r2SCAN-D4/SMD//B3LYP-D4 with 12 explicit outer waters gives the aqueous equilibrium [Ti(OH)4(H2O)2] + C6H9NO6 ⇌ [Ti(C6H6NO6)(OH)(H2O)] + 4 H2O (ligand, in any protonation state: nitrilotriacetate) (remark: not checked against measurements, and ωB97M-V/SMD's mean absolute error on binding constants is 1.8 log units; a structure keeps a stray imaginary mode) a log10 of the equilibrium constant at 25 °C of 12.9. harmonic transition-state theory on RPBE//rev-vdW-DF2 gives the surface reaction SiClF3(ads) → SiF3(ads) + Cl(ads) on C49-TiSi2(021) with Si termination (lattice parameters a < c < b) (remark: the saddle is mainly another motion than the bond's breaking) a log10 of the backward rate constant in s⁻¹ (300 °C, per site at unit coverages) of 0.5 and a log10 of the reaction probability per collision from the gas (300 °C) of -11.6. r2SCAN meta-GGA gives a Zn atom (bonded to 4 O at 1.88 to 2.11 Å) in amorphous Ga-Zn oxide (Ga:Zn = 5:1) (defect-free, quenched sample 2) (remark: such values missed their lab check; a learned potential made the glass) a quadrupole coupling C_Q of ⁶⁷Zn of 40.3 MHz and a field-gradient asymmetry η of 0.68. rev-vdW-DF2//r2SCAN+rVV10 predicts that TaCl5/β-Si3N4(0001) with 6.0 NH2 and 6.0 NH per nm² (0.67 intact molecules per nm²) (remark: not checked against measurements; a bond of the surface opens) has an adsorption energy (negative if bound) of -1.46 eV. LAK on r2SCAN geometries gives InGaZnO4 (space group R3m) with 6.25% Sb substitution on the Zn sublattice (7.7×10²⁰ cm⁻³) (Ga and Zn on separate crystal planes, periodically arranged neutral dopants, cell fixed to the undoped r2SCAN one, site point group m, spin-orbit interaction omitted) (remark: not checked against measurements; the Fermi level is uncertain) a Fermi level above the conduction band edge of 0.686 eV. HISS predicts that a Si dangling bond (backed by two Si and one O) near the interface of HfO2/SiO2 on Si(001) (0.5 Å into the Si from interface 4, the lower (001) face of Si against SiO2, total charge 0, reaction: Si-H + H2O → Si-OH + H2) (remark: one path at one site in one model; the products have a lower arrangement; not checked against measurements) has an energy of the final state relative to the neutral passivated site alone and H2O in the gas of -0.23 eV. HISS gives extra H atom at an interstitial site near the amorphous HfO2/amorphous SiO2 interface (z = 5.5 Å into a-HfO2 (z = 0 at interface 2), nearest bonded atoms 1 O at q = +2 and 3 Hf at q = -1, εF = ε_VBM of a-HfO2, μ set by molecular H2) (remark: one site in one model; a charge may be bound only by the small cell; not checked against measurements) a formation energy (charge +2) of -4.32 eV. optB88-vdW//rev-vdW-DF2 gives N2H4* → 2 NH2* on NH-precovered Ru(0001) (5.9 NH/nm²) (in-plane cell area 1.02 nm²) (remark: the same calculation in rev-vdW-DF2 missed its lab check on clean surfaces' barriers; any barrier to entering the layer is left out) an energy of the transition state relative to the gas-phase reactant of -0.98 eV. HSE06 hybrid DFT predicts that the point defect Sn_B in h-boron nitride (remark: this method missed its lab check on levels) has a zero phonon line (hole capture at charge -1) of 2.81 eV, a relaxation energy (hole capture at charge -1) of 0.70 eV, a mean phonon energy (hole capture at charge -1) of 85 meV, a classical barrier to nonradiative capture (hole capture at charge -1) of 1.60 eV, an emission peak if radiative (hole capture at charge -1) of 2.12 eV and an emission width at 300 K (hole capture at charge -1) of 0.59 eV. rev-vdW-DF2 gives *MoO2Cl2 → *MoO2Cl + *Cl over Mo(110) (remark: it probably has a faster way to split) a Mo-Cl distance in the transition state (breaking bond) of 3.09 Å, a magnitude of the transition state's imaginary frequency (rigid slab) of 112 cm-1, a net Bader charge on the adsorbate in the transition state of -2.39 e and a zero-point correction to the forward barrier of -0.01 eV. PBE0-D3(BJ)/SMD//B3LYP-D4 predicts that Ge–O bond scission by HF in water for GeH(GeH3)2–OH (a cluster model of Ge) (3 additional explicit H₂O, etchant at 1 mol L⁻¹, associative reaction path) (remark: this method missed its lab check; the change with temperature is unreliable) has a log10 of the Eyring rate per bond in s⁻¹ (80 °C, 1 mol/L of etchant) of 1.7. HSE06 on r2SCAN geometries predicts that an O atom (bonded to 3 In and 1 Zn; 2.63 Å from the defect) at an O vacancy holding one H (charge +1; as H on metal; the missing O was bonded to 3 In and 1 Zn; nearest metals Zn at 1.8 Å, In at 2.2 Å, In at 2.3 Å, In at 2.5 Å and Zn at 3.0 Å) in amorphous InGaZnO4 (a-InGaZnO4) (remark: such values missed their lab check; a learned potential made the glass) has a quadrupole coupling C_Q of ¹⁷O of 1.90 MHz. HSE06//r2SCAN+rVV10 gives the reaction OH(surface) + HF(g) → F(surface) + H2O(g) on hydroxylated wurtzite ZnO(0001), with 5.6 bridging OH per nm², after replacing 5.5 OH per nm² by F (1.08 nm² cell) (remark: not checked against measurements; the polar slab has an unscreened field) a mean reaction energy (from zero up to this coverage) of -0.40 eV and a mean reaction energy (from 3.7 per nm² up to this coverage) of -0.29 eV. HSE06 (partly with r2SCAN force constants) + T-matrix and Boltzmann transport predicts that Zn on B's site in cubic BAs (F-43m) (charge -1, no free-carrier scattering, 1e20 defects/cm³) (remark: the same calculation in r2SCAN missed its lab check on dopants that give free carriers) has a lattice thermal conductivity at 300 K (with only the defect's mass change) of 284 W/(m K) and a lattice thermal conductivity at 300 K (with only the defect's force-constant change) of 212 W/(m K). ωB97M-V//ωB97X-D3(BJ) gives the gas-phase dissociation SiH3Et → SiH2Et + H (remark: not checked against measurements) a bond dissociation energy at 0 K of 3.96 eV. rev-vdW-DF2 predicts that an ordered monolayer of the thiol C11H24S (R-SH → RS* + ½ H2, R = undecyl) on clean Cu(111) (4.55 molecules per square nanometre, with 1 in the computational cell) (remark: this kind of calculation missed its lab check; without the metal adatoms that real thiolates bind) has a monolayer thickness (from the uncoated surface's top atom to the molecules', not counting H) of 13.0 Å. CCSD(T)//PBE0-D3(BJ) gives the gas-phase reaction PtCl2(PMe3)2 → PtCl2(PMe3) + PMe3 (remark: not checked against measurements) a bond dissociation enthalpy at 298 K of 205.9 kJ/mol. r2SCAN+rVV10 gives a free-standing (011) film of 8 cation layers cut from polar orthorhombic (Pca21) ZrO2 (polar axis c, at +1.5% biaxial strain, with 1 × (OH⁻ added on the positive face and H⁺ added on the negative face) per 39 Å² cell) (remark: the same calculation in HSE06 missed its lab check; sensitive to the arrangement of H; the k-mesh can miss a band edge) an ionisation energy (from the bulk band edge, polarization's positive face) of 7.32 eV and an ionisation energy (from the bulk band edge, polarization's negative face) of 5.93 eV. RPBE on rescaled rev-vdW-DF2 geometries predicts that surface-bound atomic nitrogen on aluminum (111) (N coverage 2.0 atoms/nm², lowest-energy site) (remark: the same calculation in rev-vdW-DF2 missed its lab check on pure metals) has an adsorption energy (N taken from gaseous NH3 minus 3/2 H2, negative if exothermic) of 0.11 eV. r2SCAN meta-GGA predicts that an O atom (bonded to 2 In and 1 Ga; 2.55 Å from the defect) at an O vacancy holding two H (charge 0; as two H on metals; the missing O was bonded to 3 In and 1 Ga; nearest metals In at 2.2 Å, In at 2.2 Å, In at 2.2 Å, Ga at 2.3 Å and In at 3.1 Å) in a-InGaZnO (In:Ga:Zn = 4:1:1) (remark: such values missed their lab check; a learned potential made the glass) has a quadrupole coupling C_Q of ¹⁷O of 5.46 MHz and a field-gradient asymmetry η of 0.46. r2SCAN+rVV10 gives a C atom (bonded to 3 H and N; one of 2 alike) of intact adsorbed SiMe3(NMe2) on clean MgO(100) (adsorbed at an areal density of 0.71/nm²) a shortest bond length C-H of 1.09 Å, a longest bond length C-H of 1.10 Å, a bond length C-N of 1.47 Å and a height above the adsorbate-free surface's top heavy atom of 2.9 Å. ωB97M-V//ωB97X-D3(BJ) predicts that the gas-phase dissociation ZnMe(CF3) → ZnMe + CF3 (remark: not checked against measurements) has a bond dissociation energy at 0 K of 3.29 eV. CCSD(T)//ωB97X-D3(BJ) predicts that the gas-phase dissociative ionization e⁻ + CuCp → Cu⁺ + Cp + 2 e⁻ (remark: not checked against measurements) has a thermochemical threshold energy at 0 K of 10.37 eV. HSE06 ΔSCF on r2SCAN+rVV10 geometries gives an F atom (bonded to C; one of 3 alike) of intact adsorbed CF4 on hydroxylated monoclinic HfO2(-111), with 2.3 terminal OH and 2.3 bridging OH per nm² (coverage 0.76 per nm²) (remark: its lab check passed, but had no case like this) a core-level F 1s binding energy (from the vacuum level of the adsorbate-free surface, calibrated to one measured line) of 694.69 eV.